{"compound": "SiO₂(0001) (α-quartz) bearing 9.7 F nm⁻²", "system": "etch step (*O)2SiF2 + F(g) → (*O)SiF3 + *O• (F• breaking the Si-O back bond, from the Si side), 1.44 nm² cell", "method": "HSE06-D3(BJ)//r²SCAN+rVV10", "remark": "this method missed its lab check on barriers; semilocal DFT tends to lower or remove radicals' barriers", "activation energy from the adsorbed state [eV]": 0.61, "TS energy relative to separated reactants [eV]": 0.56, "reverse activation barrier, Ea,rev [eV]": 1.00}